Simulation summary

ZnGaInO₄ (P2/m, no. 10), O–H complex (Oᵢ–Hᵢ), Ga and Zn ordered in rows, charge +1, C1 symmetry, atom: the defect's H, with 1 O as neighbours by r2SCAN -> Einstein wavenumber ν̃_E in the stiffest direction with the remaining atoms held fixed 3197 cm^-1, Einstein-oscillator wavenumber ν̃_E for one atom vibrating along its second-stiffest axis in an otherwise rigid lattice 1032 cm^-1, Einstein wavenumber along the softest principal axis (all other atoms fixed) 927 cm^-1
TaC (Fm-3m), randomly placed C vacancies, 12.0 per 100 lattice sites, or 24% of the C sites by PBEsol -> N(EF) 0.35 states/(eV atom)
polar dissociation of an isolated TiH₃Cl molecule by electron impact to isomerized TiH₃⁺ and Cl⁻ by PBE0-D3(BJ)//ωB97X-D3(BJ) (remark: not checked against measurements) -> reaction threshold energy from thermochemistry at 0 K 7.92 eV
HfO₂ (Pca2₁, no. 29), Si substitutional on O, 4a site, nearest neighbours 3 Hf + 1 O, d_avg = 2.21 Å by r2SCAN -> Bader charge on Si for defect charge state q = +6 3.32 e, Bader charge on Si for defect charge state q = +2 0.71 e, Bader charge on Si for defect charge state q = +1 0.33 e, Bader charge on Si for defect charge state q = 0 -0.30 e, Bader charge on Si for defect charge state q = -2 -1.25 e
monolayer of MoS2, one impact of a neutral 5 eV Cl atom, incident along the normal, aimed at a point 0.1 Å from the highest Mo atom, on a line that passes 1.77 Å from S at the top and 1.80 Å from S at the top, slab at 0 K by r2SCAN molecular dynamics (remark: one trajectory, not a mean) -> final KE of the retained atoms (t = 222 fs) 1.75 eV, final potential energy gain after 222 fs 1.74 eV, energy dissipated by the damping representing the surrounding solid by the end of the 222 fs run 0.06 eV
Si₀.₅Ge₀.₅(100)-(2×1) with one H per dimer atom, etch step (*Ge)2(*SiH)GeH + HCl(g) → (*Ge)2GeHCl + *SiH2 (HCl breaking the Ge-Si dimer bond), surface unit cell of 1.22 nm² by transition-state theory on HSE06-D3(BJ)//r2SCAN+rVV10 (remark: r2SCAN+rVV10 missed its lab check on barriers; one random arrangement of the alloy) -> log10 of the rate of passing over the activation barrier in s⁻¹ per available site, gas reactant at 1 Torr, 25 °C -17.3, log10 of the rate of passing over the activation barrier in s⁻¹ per available site, gas reactant at 1 Torr, 250 °C -8.5, log10 of the rate of passing over the activation barrier in s⁻¹ per available site, gas reactant at 1 Torr, 600 °C -3.7, log10 k_ads→TS (s⁻¹) at 25 °C, adsorbed state as reactant -11.8, log10 k_ads→TS (s⁻¹) at 250 °C, adsorbed state as reactant -2.0
gas-phase dissociation ZnEt2(OH2) → ZnEt(OH2) + C2H5 by ωB97M-V//ωB97X-D3(BJ) (remark: not checked against measurements) -> bond dissociation energy (BDE) at 0 K 2.92 eV
gas-phase reaction Ru(cod)(CO)3 → Ru(CO)3 + cod, cod: 1,5-cyclooctadiene by rev-vdW-DF2//PBE0-D3(BJ) (remark: not checked against measurements) -> ΔrH(298 K) 239.4 kJ mol⁻¹
an adlayer of NO on Ru(0001), 1.02 nm² cell by rev-vdW-DF2 -> adsorption energy per adsorbate averaged over the adlayer, 15.7 per square nanometre, negative if bound -2.37 eV
ZnO in the NaCl (B1) structure containing 16.7% magnesium on the metal sites, zero pressure, one Zn₄₀Mg₈O₄₈ SQS by PBEsol (remark: not checked against measurements) -> lattice parameter a 4.256 angstrom
an isolated pair of neutral Ga and As atoms, lowest electronic state found, head-on collision, by centre-of-mass energy by scalar-relativistic MP2 (remark: not checked against measurements) -> r_min(E = 1 eV) 1.761 angstrom, r_min(E = 3 eV) 1.660 angstrom, r_min(E = 10 eV) 1.477 angstrom, r_min(E = 30 eV) 1.258 angstrom, r_min(E = 100 eV) 1.004 angstrom, r_min(E = 300 eV) 0.798 angstrom
gas-phase dissociative ionization e⁻ + MoO2(Me-amd) → MoO(Me-amd) + O⁺ + 2 e⁻, Me-amd: N,N'-dimethylacetamidinato by r2SCAN-D4//ωB97X-D3(BJ) (remark: not checked against measurements) -> reaction threshold energy from thermochemistry at 0 K 20.74 eV